* TaS2, sheet: PBE+D3(BJ) density of states within about 0.2 eV of the Fermi level 0.747 states/eV per atom